First-principles data

We ran r²SCAN on a neutral Ir vacancy (site 1 of 2) in Ir in C2/m (27-atom cell) and found that its average nearest-neighbor outward relaxation at the defect site is -0.049 Å and its greatest distance moved by any host atom is 0.064 Å.